Simulation summary

formula  space group  system  functional  remark  electron band mass [m₀]
B1 aluminum nitride  -  uniaxial strain ε = +0.75% along [001]  HSE06 hybrid DFT  -  0.38
Pb3CdS2Se2  R3m, No. 160  (11-20) plane strained biaxially by -1.5%  r2SCAN meta-GGA  doubtful  0.18
La3Li3Sb4  I-43d, No. 220  -  DFT (PBEsol)  -  0.34
In2SeS  P21/m, No. 11  -  rev-vdW-DF2  -  0.08
Sc2In2GaN5  R3m, No. 160  -  TASK  -  0.44
Pb2GeO4  I4/mmm  -  DFT-LDA  -  0.26
uranium trioxide  P6/mmm, No. 191  -  SCAN+rVV10  doubtful  1.91
HfZr3Se12  Cm, No. 8  uniaxial strain ε = +1.5% along [010]  r2SCAN meta-GGA  doubtful  0.46
C7H8O2Te  P-1, No. 2  external pressure of 4 GPa  HISS+SOC  -  1.40
silver gallium sulfide  R3m, No. 160  -  HSE06 hybrid DFT  -  0.31
C16H2Br2F10N4  P-1, No. 2  external pressure of 2 GPa  HSE06+D3  doubtful  8.95
M'-YTaO4  P2/c  -  AM05  -  1.68